Calculated properties

## slab model of the orthorhombic Pca21 ZrO2 (111) surface (free-standing, 5 cation layers), polar c axis, F⁻ adsorption on the positive face and F-for-O substitution on the negative face, 2 of each per 46 Å² surface cell
one-shot HSE06 on r2SCAN+rVV10 orbitals and geometries results
remark: not checked against measurements; the k-mesh can miss a band edge
ionization potential of the positively poled surface: 7.36 eV
IP on the negative side of the polarization: 7.35 eV
electron affinity χ of the positively poled surface: 1.94 eV
EA (negative polar face): 1.93 eV
calculated bandgap energy (counting any surface states): 5.42 eV

## layered hexagonal (held flat) Al0.75Sc0.25N with Y on 8.33% of the cation sites, clamped to the wurtzite phase's (0001) plane at +1% biaxial strain, one quasi-random Al32Sc12Y4N48 cell
HSE06 on r2SCAN+rVV10 geometries results
remark: this method missed its lab check
calculated bandgap energy (counting any defect levels): 2.56 eV

## amorphous Al2O3 surface bearing 7.2 OH groups per nm², PCl3 adsorbed, cell footprint 1.11 nm²
HSE06-D3(BJ)//r2SCAN+rVV10 results
remark: not checked against measurements; includes a surface proton's move; one patch of a glass that a learned potential made; the slab has a lower form
molecular E_ads, negative for exothermic adsorption: -0.90 eV

## O-doped Σ7 (0001) twist grain boundary of hcp Ru, interstitially segregated, 0.75 solute atoms per square nanometre
LAK + Landauer transport results
remark: the same calculation in r2SCAN missed its lab check on pure metals' clean boundaries; the solute changed the boundary's structure; may not be converged
impurity-induced excess boundary resistance (resistance × area): -0.026 fΩ m²
areal resistance: 0.607 fΩ m²
mean electron reflection probability: 50.7 %
G/A (Landauer): 0.8352 ×10¹⁵ S/m²